We ran DFT (r2SCAN) on chromium impurity at the (112̄3)[11̄00] symmetric tilt boundary in hexagonal close-packed ruthenium (0.83 nm² per solute atom) (remark: not checked against measurements; the host has moments that may be an artifact) and found that its E_seg^FS (substitutional site in bulk Ru → most stable site on either fracture surface, negative = bound) is -0.67 eV.